Compound  Symmetry  System  Theory  Remark  Apparent carrier density 1/(e·abs(⟨RH⟩)) at 295 K [×10²² cm⁻³]  μH(295 K) per nm of mean free path [cm² V⁻¹ s⁻¹]
BaGe₃  P6₃/mmc  r2SCAN-relaxed structure  r²SCAN + spin-orbit coupling + Boltzmann transport with a constant mean free path  the same calculation in r2SCAN missed its lab check; so anisotropic that a polycrystal's value can lie far from the mean  0.590  5.95